Calculated properties

According to r²SCAN+rVV10 with HSE06 band edges, Y incorporated on the Al sublattice (YAl) in Al<sub>4</sub>Sb<sub>3</sub>As in P-43m, no. 215 (an ordered alloy) has an only stable charge of 0.00 e. According to DD-RSH-CAM, O incorporated on the Te sublattice (OTe) in tellurobismuthite (Bi<sub>2</sub>Te<sub>3</sub>) (on the 6c site with 3 Bi + 2 Te neighbours at a mean 3.36 Å) (remark: this method missed its lab check) has an only stable charge of 0.00 e. According to DFT-HSE06, Se incorporated on the Te sublattice (SeTe) in sphalerite ZnTe has an only stable charge of 0.00 e. At the r²SCAN with HSE06 band edges level, Te incorporated on the Se sublattice (TeSe) in MgZn<sub>7</sub>Se<sub>8</sub> in F-43m, no. 216 (an ordered alloy, on the 16e site with 4 Zn neighbours at a mean 2.47 Å) shows an only stable charge of 0.00 e.